First-principles data

PBEsol run on Zr2PdNiGe4 (Pm), In on the Ge site (next to 3 Ge, 2 Ni, 2 Pd and 2 Zr), 1 in 16 finished: density of states within about 0.4 eV of the Fermi energy = 0.350 states/eV per atom
HISS run on 211 MAX phase Ti2AlC, F on the C site, 1 in 8 finished: density of states within about 0.4 eV of the Fermi energy = 0.330 states/eV per atom
HSE06 run on lautite (CuAsS) (Pnma) finished: density of states within about 0.4 eV of the Fermi energy = 0.014 states/eV per atom
r2SCAN run on Ca2Ni3CuSi2 (P3m1), neutral interstitial N atom, 32-atom cell finished: density of states within about 0.4 eV of the Fermi energy = 0.460 states/eV per atom